DFT results

formula	space group	case	theory	result
InAl₄Sb₂P₃	Cm	-	SevenNet-l3i5 (machine-learned potential)	longitudinal speed of sound in a polycrystal 5.258 km/s; transverse speed of sound in a polycrystal 2.869 km/s; elastic Debye temperature 324.1 K
Cd₂Zn₃S₂Te₃	R3m	at 1.5 GPa	Stillinger-Weber (force field)	volume 26 Å³ per atom